Computed values

r2SCAN gives ScNi4Si [Cmmm] a nearest neighbours (Ni–Si) of 2.32 Å and a nearest neighbours (Sc–Ni) of 2.67 Å.